* N$_2$NbTa (#44): PBEsol reciprocal of the direction-averaged inverse hole effective mass 0.158 m₀, arithmetic mean of the Voigt and Reuss shear moduli 259.8 GPa, Hill-averaged Young's modulus 625.1 GPa, Poisson's ratio (Voigt–Reuss–Hill average) 0.203, polycrystalline longitudinal sound velocity 7.699 km s⁻¹